Simulation summary

When the (001) TiAu2Zn2 surface in Cmcm, No. 63 (4.3 Å film) is calculated with BEEF-vdW, the specific surface energy is 0.93 J/m^2.